{"compound": "Ti2ON", "space_group": "I41/amd", "method": "DFT (r2SCAN)", "magnetic moment [μB per atom]": 0.0}
{"compound": "RbKZnBr4", "space_group": "Cmcm", "method": "DFT (r2SCAN)", "magnetic moment [μB per atom]": 0.0}
{"compound": "CsRhF7", "space_group": "R3", "method": "DFT (r2SCAN)", "magnetic moment [μB per atom]": 0.3}
{"compound": "2H-InAgO2", "space_group": "No. 194", "method": "DFT (r2SCAN)", "magnetic moment [μB per atom]": 0.0}